DFT results

Q: What does DFT (PBEsol) give for a neutral missing In atom (v_In) (next to 2 In and 10 Sn) in In3Sn5 [Pmmm] (32-atom supercell, In-rich conditions) (remark: doubtful)?
A: The E_f is 0.34 eV.

Task: estimate the LAK result for a neutral missing Fr atom (v_Fr) in FrBe2BO3F2 [R32] (36-atom cell, μi = μi(pure element)) (remark: doubtful: it includes the strain energy of another functional's geometry).
Answer: E_f 6.83 eV